{"compound": "BN2Sb", "space_group": "R3m, no. 160", "method": "r2SCAN+rVV10", "DOS near E_F (about ±0.2 eV) [states/eV per atom]": 0.210, "Fermi-surface average of v_F [10⁵ m/s]": 5.255}
{"compound": "sulfur (S)", "space_group": "Pmma, no. 51", "method": "GGA-PBE", "DOS near E_F (about ±0.2 eV) [states/eV per atom]": 0.478}
{"compound": "CuPb2Zr", "space_group": "P4/nmm, no. 129", "system": "(001) plane strained biaxially by +3.6%, remaining dimensions unchanged", "method": "LDA", "DOS near E_F (about ±0.2 eV) [states/eV per atom]": 0.539}
{"compound": "zirconium silicate (ZrSiO4)", "space_group": "P4/mmm, no. 123", "method": "GGA-PBEsol", "remark": "doubtful", "DOS near E_F (about ±0.2 eV) [states/eV per atom]": 0.039}
{"compound": "Nb4Ru", "space_group": "I4/mmm, no. 139", "system": "P = 3 GPa", "method": "LAK", "DOS near E_F (about ±0.2 eV) [states/eV per atom]": 1.011}
{"compound": "Ni3Au3Sn2", "space_group": "Pm", "method": "GGA-PBE", "DOS near E_F (about ±0.2 eV) [states/eV per atom]": 0.485}
{"compound": "AlNi", "space_group": "R-3m, no. 166", "system": "+3% (0001) biaxial strain", "method": "r²SCAN", "DOS near E_F (about ±0.2 eV) [states/eV per atom]": 0.360, "Fermi-surface average of v_F [10⁵ m/s]": 6.988, "ΔE vs. the undeformed cell [meV atom⁻¹]": 18.85, "mean in-plane stress σ_∥ (positive = tensile) [GPa]": 7.978}
{"compound": "Ge2Ni2PdPtSi2", "space_group": "Pm, no. 6", "method": "GGA-PBE", "DOS near E_F (about ±0.2 eV) [states/eV per atom]": 0.252}
{"compound": "Co3Ge4Ni", "space_group": "R3, no. 146", "system": "+0.8% (0001) biaxial strain", "method": "GGA-PBE", "remark": "doubtful: the k-mesh, or the interpolation on it, may be too coarse", "DOS near E_F (about ±0.2 eV) [states/eV per atom]": 0.438}
{"compound": "AsMnTe3", "space_group": "C2/m, no. 12", "method": "vdW-DF-C09", "DOS near E_F (about ±0.2 eV) [states/eV per atom]": 0.490, "largest local spin magnetic moment μ_spin [μ_B]": 2.710}
{"compound": "rock-salt HfC", "space_group": "Fm-3m", "method": "LAK", "DOS near E_F (about ±0.2 eV) [states/eV per atom]": 0.110}
{"compound": "C2GaV", "space_group": "P3m1, no. 156", "system": "uniaxial [0001] strain of +3%", "method": "GGA-PBE", "remark": "doubtful", "DOS near E_F (about ±0.2 eV) [states/eV per atom]": 0.275}